Relaxed structures from a DFT study of interstitial O at the B core of the 90° Shockley partial in BAs (F-43m)

They can include metastable forms and reference structures, such as a clean host or a free molecule. Learned potentials proposed many of the starting structures, and made any amorphous part.

The defect in the dipole's cell (As288B288O, charge -2), relaxed in r2SCAN:
577
Lattice="16.5858 -16.6472 0.0114 18.557 16.6472 -0.0169 0 0 13.5337" pbc="T T T"
As 17.323 -14.205 0.033
B 19.231 -13.493 0.031
As 13.283 -11.444 0.02
As 19.148 -11.422 0.021
B 15.235 -10.738 0.022
B 21.064 -10.7 0.016
As 9.279 -8.684 0.017
As 15.203 -8.656 0.017
As 21.039 -8.648 0.011
B 11.253 -7.961 0.005
B 17.16 -7.964 0.016
As 17.183 -5.889 0.014
As 22.987 -5.916 0.002
B 24.93 -5.264 0.017
B 7.241 -5.18 0.014
B 13.268 -5.175 0.009
B 19.144 -5.199 0.011
As 24.959 -3.219 0.017
As 30.641 -3.22 -0.001
As 7.159 -3.093 0.009
As 13.36 -3.09 0.008
As 19.232 -3.126 0.012
B 3.204 -2.429 0.031
B 15.375 -2.415 0.01
B 21.194 -2.439 0.004
As 21.383 -0.364 0.001
As 32.361 -0.375 0.005
As 15.621 -0.34 0.02
B 17.589 0.351 0.008
As 17.808 2.426 0.009
As 29.994 2.367 0.018
As 6.453 2.486 0.009
B 25.814 2.981 -0.001
B 19.792 3.118 0.008
B 31.933 3.125 0.015
B 14.057 3.212 0
As 25.845 5.111 -0.002
As 14.103 5.247 0.001
As 19.894 5.193 0.007
B 27.836 5.835 0
B 16.039 5.918 0.003
B 21.875 5.873 0.008
As 16.059 7.971 0.004
As 21.903 7.957 0.007
B 12.189 8.636 0.005
B 23.871 8.648 0.008
B 17.998 8.665 0.004
As 12.181 10.677 0.013
As 17.974 10.733 0.004
As 23.848 10.743 0.005
B 14.103 11.376 -0.005
B 19.91 11.432 0.005
As 19.83 13.508 0.009
B 15.941 14.179 0.001
B 26.896 -2.598 0.059
As 2.976 -0.336 0.078
B 0.991 0.354 0.053
B 6.562 0.381 0.069
B 12.012 0.553 0.135
As 27.116 -0.596 0.252
O 10.673 0.284 0.268
B 9.586 0.517 1.123
As 10.295 -2.989 1.599
As 29.434 -0.543 1.558
As 9.268 2.56 1.564
B 7.356 5.968 1.648
As 14.403 -14.217 1.719
B 16.327 -13.502 1.722
As 16.233 -11.429 1.713
As 22.032 -11.395 1.7
B 12.251 -10.785 1.709
B 18.168 -10.73 1.712
As 12.234 -8.672 1.702
As 18.136 -8.659 1.706
As 23.929 -8.649 1.679
B 8.289 -7.965 1.709
B 14.21 -7.97 1.709
B 20.077 -7.961 1.704
B 25.874 -8.008 1.692
As 25.873 -5.98 1.698
As 14.231 -5.876 1.709
As 20.096 -5.897 1.702
As 8.285 -5.838 1.7
B 27.802 -5.32 1.732
B 16.215 -5.195 1.708
B 22.044 -5.218 1.696
B 10.277 -5.114 1.654
As 22.111 -3.151 1.695
As 4.228 -3.108 1.726
As 16.305 -3.115 1.712
B 29.693 -2.568 1.69
B 24.06 -2.492 1.704
B 6.177 -2.37 1.742
B 12.404 -2.355 1.68
B 18.291 -2.426 1.705
As 24.185 -0.404 1.669
As 18.481 -0.35 1.713
B 20.455 0.339 1.693
B 33.232 0.343 1.706
B 14.769 0.367 1.745
As 26.727 2.294 1.738
As 14.925 2.446 1.703
As 20.74 2.409 1.7
As 3.625 2.455 1.72
B 28.867 2.97 1.7
B 16.88 3.13 1.705
B 22.775 3.077 1.696
B 5.501 3.197 1.699
B 11.171 3.252 1.665
As 28.823 5.11 1.693
As 16.974 5.202 1.698
As 22.856 5.165 1.699
As 11.2 5.278 1.683
B 24.859 5.825 1.704
B 13.14 5.923 1.69
B 18.933 5.893 1.699
As 24.876 7.948 1.697
As 13.154 7.964 1.696
As 18.965 7.968 1.697
B 15.087 8.654 1.695
B 20.923 8.661 1.698
As 15.067 10.711 1.696
As 20.903 10.744 1.699
B 16.989 11.418 1.696
B 22.855 11.452 1.7
As 16.913 13.486 1.695
B 18.823 14.199 1.7
As 18.611 16.291 1.713
As 27.795 -3.292 1.754
As 12.833 -0.3 1.784
B 26.158 0.266 1.827
B 3.93 0.374 1.794
As 5.976 -0.272 1.894
As 9.797 -0.257 3.102
B 9.395 -2.31 3.316
B 30.246 0.297 3.334
B 8.332 3.302 3.275
As 8.32 5.313 3.327
As 17.321 -14.205 3.416
B 19.23 -13.49 3.417
As 13.276 -11.452 3.4
As 19.145 -11.425 3.405
B 15.231 -10.745 3.402
B 21.065 -10.719 3.398
As 9.277 -8.685 3.398
As 15.201 -8.663 3.399
As 21.035 -8.664 3.393
B 11.247 -7.952 3.389
B 17.159 -7.97 3.398
B 22.967 -7.981 3.378
As 17.182 -5.894 3.396
As 22.972 -5.941 3.385
As 11.254 -5.831 3.374
B 24.913 -5.318 3.383
B 13.254 -5.163 3.402
B 19.143 -5.203 3.394
B 7.303 -5.112 3.403
As 24.925 -3.298 3.384
As 30.627 -3.201 3.405
As 13.316 -3.069 3.41
As 19.229 -3.131 3.393
As 7.286 -2.977 3.402
B 3.184 -2.435 3.411
B 15.352 -2.408 3.408
B 21.19 -2.446 3.389
As 21.353 -0.369 3.384
As 32.27 -0.382 3.361
As 2.943 -0.343 3.436
B 23.309 0.291 3.365
B 0.972 0.354 3.414
B 11.779 0.39 3.406
B 17.58 0.352 3.429
As 17.808 2.426 3.4
As 23.713 2.355 3.412
As 29.962 2.372 3.378
As 12.022 2.47 3.365
As 6.459 2.563 3.407
B 25.811 2.999 3.446
B 13.978 3.135 3.385
B 19.795 3.119 3.393
B 31.918 3.114 3.383
As 25.841 5.119 3.418
As 14.063 5.202 3.383
As 19.897 5.196 3.39
B 27.836 5.834 3.392
B 16.013 5.889 3.388
B 21.881 5.88 3.389
B 10.251 5.958 3.37
As 10.253 7.984 3.38
As 16.044 7.955 3.387
As 21.913 7.971 3.388
B 12.194 8.635 3.39
B 17.987 8.654 3.389
B 23.889 8.67 3.387
As 12.184 10.668 3.401
As 17.966 10.726 3.388
As 23.882 10.782 3.386
B 14.096 11.388 3.392
B 19.901 11.426 3.389
As 19.818 13.501 3.39
B 15.929 14.182 3.382
B 26.825 -2.601 3.454
As 15.593 -0.333 3.458
As 26.516 -0.592 3.675
B 6.918 0.571 3.719
B 8.56 0.562 4.464
As 24.255 -0.562 4.949
As 9.182 2.528 4.942
B 7.364 5.963 5.041
As 14.38 -14.222 5.1
B 16.314 -13.51 5.103
As 16.225 -11.435 5.097
As 22.032 -11.386 5.099
B 12.275 -10.752 5.091
B 18.163 -10.736 5.096
As 12.249 -8.656 5.082
As 18.131 -8.665 5.091
As 23.932 -8.648 5.07
B 8.287 -7.969 5.092
B 14.219 -7.962 5.089
B 20.072 -7.971 5.086
B 25.872 -7.992 5.081
As 25.87 -5.962 5.088
As 14.239 -5.876 5.087
As 20.089 -5.911 5.085
As 8.287 -5.846 5.091
B 27.806 -5.311 5.099
B 16.222 -5.195 5.088
B 22.032 -5.24 5.078
B 10.273 -5.128 5.077
As 27.786 -3.279 5.118
As 22.09 -3.188 5.078
As 4.216 -3.122 5.092
As 16.314 -3.119 5.09
As 10.289 -3.013 5.058
B 24.031 -2.579 5.068
B 29.647 -2.501 5.086
B 6.151 -2.369 5.092
B 18.303 -2.426 5.088
B 12.339 -2.349 5.119
As 18.513 -0.351 5.102
As 29.459 -0.408 5.072
B 20.485 0.344 5.087
B 33.191 0.339 5.078
B 3.836 0.372 5.13
B 14.584 0.371 5.142
As 26.975 2.339 5.123
As 14.887 2.438 5.089
As 20.739 2.416 5.086
As 3.629 2.462 5.098
B 16.862 3.121 5.085
B 22.755 3.093 5.085
B 28.945 3.077 5.091
B 5.512 3.217 5.103
B 11.126 3.173 5.056
As 11.175 5.232 5.061
As 16.964 5.196 5.081
As 22.85 5.177 5.084
As 28.874 5.166 5.082
B 13.121 5.895 5.074
B 18.929 5.887 5.081
B 24.847 5.855 5.09
As 13.146 7.943 5.077
As 18.963 7.963 5.08
As 24.871 7.962 5.082
B 15.081 8.641 5.077
B 20.921 8.656 5.08
As 15.065 10.7 5.078
As 20.901 10.738 5.079
B 16.985 11.419 5.078
B 22.852 11.442 5.078
As 16.91 13.493 5.079
B 18.824 14.2 5.081
As 18.605 16.291 5.083
As 5.788 -0.285 5.188
As 12.494 -0.259 5.225
B 27.492 0.293 5.201
As 8.658 -0.261 6.449
B 9.13 -2.325 6.681
As 21.448 -0.374 6.74
B 23.479 0.297 6.731
As 23.755 2.365 6.747
B 8.342 3.259 6.677
As 8.318 5.286 6.725
As 17.321 -14.205 6.796
B 19.232 -13.494 6.797
As 13.279 -11.447 6.788
As 19.148 -11.423 6.788
B 15.232 -10.74 6.789
B 21.064 -10.702 6.784
As 9.281 -8.682 6.786
As 15.202 -8.659 6.783
As 21.037 -8.65 6.779
B 11.254 -7.964 6.774
B 17.161 -7.966 6.782
B 22.972 -7.965 6.764
As 11.271 -5.857 6.759
As 17.185 -5.891 6.781
As 22.984 -5.921 6.772
B 24.923 -5.274 6.78
B 7.253 -5.169 6.782
B 13.265 -5.176 6.777
B 19.149 -5.202 6.778
As 24.958 -3.233 6.783
As 30.625 -3.204 6.771
As 7.184 -3.077 6.779
As 13.346 -3.088 6.776
As 19.24 -3.128 6.779
B 26.883 -2.604 6.816
B 3.206 -2.429 6.796
B 15.364 -2.415 6.778
B 21.212 -2.446 6.772
As 32.302 -0.375 6.785
As 2.98 -0.337 6.838
As 15.586 -0.34 6.787
B 30.334 0.288 6.79
B 0.982 0.354 6.806
B 17.577 0.35 6.778
As 17.802 2.423 6.777
As 29.978 2.363 6.789
As 6.485 2.491 6.785
As 12.061 2.551 6.788
B 25.825 3.015 6.771
B 19.793 3.115 6.778
B 31.921 3.12 6.783
B 14 3.175 6.773
As 25.848 5.13 6.768
As 14.076 5.226 6.771
As 19.893 5.191 6.775
B 27.84 5.84 6.772
B 10.247 5.947 6.752
B 16.02 5.904 6.771
B 21.877 5.873 6.777
As 10.249 7.978 6.758
As 16.05 7.965 6.771
As 21.905 7.959 6.774
B 12.192 8.629 6.766
B 17.991 8.661 6.77
B 23.874 8.653 6.776
As 12.183 10.663 6.773
As 17.97 10.732 6.77
As 23.856 10.75 6.773
B 14.096 11.385 6.762
B 19.908 11.433 6.771
As 19.829 13.509 6.773
B 15.927 14.184 6.767
B 6.724 0.395 6.867
As 27.092 -0.593 6.961
B 11.597 0.569 7.062
B 9.948 0.568 7.791
As 9.326 2.542 8.31
B 10.28 -5.12 8.423
As 10.303 -3.001 8.37
B 12.392 -2.353 8.449
B 7.36 5.968 8.418
As 14.403 -14.216 8.482
B 16.326 -13.499 8.484
As 16.233 -11.427 8.479
As 22.036 -11.393 8.466
B 12.253 -10.784 8.479
B 18.168 -10.727 8.477
As 12.235 -8.672 8.471
As 18.138 -8.656 8.473
As 23.93 -8.647 8.45
B 8.29 -7.963 8.478
B 14.212 -7.971 8.475
B 20.08 -7.956 8.471
B 25.871 -7.999 8.463
As 25.87 -5.969 8.471
As 14.235 -5.878 8.472
As 20.103 -5.892 8.471
As 8.289 -5.836 8.469
B 27.809 -5.342 8.482
B 16.219 -5.196 8.472
B 22.053 -5.209 8.466
As 27.809 -3.33 8.494
As 4.234 -3.103 8.49
As 16.312 -3.117 8.472
As 22.132 -3.142 8.47
B 29.69 -2.565 8.477
B 24.085 -2.483 8.473
B 6.19 -2.363 8.505
B 18.304 -2.426 8.469
As 29.424 -0.535 8.488
As 18.524 -0.353 8.458
As 24.268 -0.405 8.48
As 12.736 -0.282 8.519
B 20.524 0.336 8.455
B 26.206 0.277 8.532
B 33.234 0.345 8.461
B 3.946 0.377 8.544
B 14.708 0.366 8.486
As 26.74 2.304 8.49
As 14.908 2.442 8.464
As 20.761 2.408 8.461
As 3.632 2.457 8.482
B 28.869 2.968 8.473
B 16.871 3.127 8.466
B 22.794 3.07 8.466
B 5.51 3.199 8.464
B 11.18 3.307 8.452
As 28.828 5.109 8.467
As 16.968 5.199 8.462
As 22.864 5.162 8.464
As 11.204 5.31 8.459
B 24.864 5.831 8.474
B 13.143 5.935 8.461
B 18.93 5.892 8.464
As 13.158 7.971 8.463
As 18.964 7.968 8.463
As 24.878 7.952 8.467
B 15.088 8.659 8.461
B 20.923 8.663 8.464
As 15.067 10.715 8.46
As 20.905 10.746 8.464
B 16.988 11.421 8.46
B 22.859 11.456 8.465
As 16.91 13.489 8.458
B 18.82 14.2 8.46
As 18.605 16.292 8.461
As 6.01 -0.264 8.649
As 9.851 -0.233 9.849
B 8.349 3.272 10.037
B 22.975 -7.963 10.146
As 11.257 -5.826 10.144
B 9.408 -2.292 10.074
As 27.124 -0.589 10.122
B 30.382 0.295 10.129
As 29.987 2.364 10.15
As 12.038 2.483 10.135
As 8.329 5.297 10.088
B 10.25 5.969 10.144
As 17.322 -14.202 10.175
B 19.229 -13.485 10.177
As 13.284 -11.449 10.169
As 19.147 -11.419 10.168
B 15.235 -10.74 10.169
B 21.067 -10.711 10.162
As 9.279 -8.684 10.167
As 15.205 -8.659 10.166
As 21.041 -8.653 10.16
B 17.163 -7.965 10.164
B 11.248 -7.949 10.159
As 17.188 -5.89 10.162
As 22.988 -5.916 10.157
B 24.929 -5.265 10.158
B 13.259 -5.165 10.162
B 19.15 -5.196 10.161
B 7.305 -5.106 10.171
As 24.964 -3.221 10.171
As 30.641 -3.207 10.173
As 13.327 -3.075 10.164
As 19.245 -3.124 10.161
As 7.289 -2.968 10.169
B 26.894 -2.598 10.18
B 3.18 -2.434 10.169
B 15.363 -2.409 10.164
B 21.21 -2.437 10.162
As 21.418 -0.365 10.165
As 32.343 -0.37 10.154
As 2.932 -0.341 10.174
As 15.625 -0.335 10.171
B 23.394 0.282 10.199
B 0.971 0.356 10.159
B 11.824 0.4 10.202
B 17.606 0.352 10.158
As 23.735 2.35 10.185
As 17.818 2.427 10.152
As 6.46 2.563 10.171
B 25.819 2.991 10.208
B 13.988 3.145 10.154
B 19.804 3.117 10.151
B 31.929 3.12 10.151
As 25.848 5.115 10.185
As 14.068 5.21 10.151
As 19.901 5.195 10.152
B 27.839 5.835 10.161
B 16.017 5.893 10.153
B 21.885 5.879 10.153
As 10.251 7.994 10.152
As 16.047 7.957 10.151
As 21.915 7.97 10.152
B 12.195 8.639 10.159
B 17.988 8.656 10.154
B 23.89 8.672 10.155
As 12.188 10.671 10.167
As 17.967 10.727 10.152
As 23.883 10.785 10.153
B 14.104 11.386 10.161
B 19.901 11.426 10.153
As 19.816 13.501 10.151
B 15.942 14.186 10.153
B 6.895 0.566 10.472
B 8.529 0.552 11.212
As 9.184 2.506 11.721
As 12.25 -8.655 11.85
As 23.935 -8.647 11.832
B 25.873 -7.98 11.85
B 22.038 -5.22 11.848
B 10.276 -5.107 11.845
As 10.294 -2.974 11.827
B 18.305 -2.424 11.849
As 29.553 -0.401 11.842
B 20.482 0.344 11.844
As 14.924 2.449 11.844
As 20.74 2.415 11.849
B 16.884 3.129 11.843
B 22.757 3.093 11.85
B 11.134 3.167 11.824
As 11.175 5.23 11.828
As 16.976 5.202 11.844
As 22.851 5.175 11.849
As 28.876 5.16 11.848
B 13.124 5.899 11.844
B 18.936 5.89 11.844
B 7.364 5.959 11.8
As 13.146 7.949 11.847
As 18.966 7.965 11.844
As 24.872 7.96 11.849
B 15.086 8.639 11.844
B 20.922 8.655 11.845
As 15.071 10.694 11.843
As 20.898 10.736 11.844
B 16.991 11.417 11.845
B 22.847 11.439 11.843
As 16.92 13.489 11.844
B 18.833 14.2 11.848
As 14.397 -14.22 11.867
B 16.324 -13.504 11.87
As 16.231 -11.431 11.864
As 22.029 -11.383 11.861
B 12.277 -10.752 11.858
B 18.167 -10.731 11.862
As 18.135 -8.66 11.858
B 8.289 -7.965 11.859
B 14.22 -7.961 11.855
B 20.075 -7.963 11.853
As 14.241 -5.874 11.851
As 20.096 -5.901 11.853
As 25.875 -5.945 11.856
As 8.288 -5.839 11.858
B 27.812 -5.297 11.869
B 16.223 -5.193 11.853
As 27.807 -3.263 11.879
As 22.118 -3.165 11.854
As 4.203 -3.127 11.854
As 16.319 -3.117 11.851
B 24.049 -2.499 11.859
B 29.678 -2.503 11.856
B 6.128 -2.37 11.851
B 12.383 -2.347 11.876
As 24.365 -0.477 11.868
As 5.71 -0.29 11.912
As 12.716 -0.275 11.902
As 18.515 -0.349 11.851
B 27.548 0.269 11.927
B 33.261 0.344 11.85
B 3.784 0.374 11.873
B 14.704 0.371 11.861
As 26.981 2.308 11.878
As 3.616 2.465 11.856
B 28.95 3.067 11.854
B 5.501 3.221 11.861
B 24.849 5.849 11.855
As 18.643 16.296 11.853
As 8.426 -0.299 13.205
B 9.089 -2.325 13.447
B 8.319 3.25 13.44
B 22.974 -7.962 13.528
As 11.27 -5.849 13.524
B 23.354 0.283 13.487
B 30.422 0.298 13.526
As 23.722 2.349 13.521
As 12.146 2.588 13.527
As 8.309 5.28 13.485
B 10.243 5.937 13.516
As 10.249 7.973 13.522
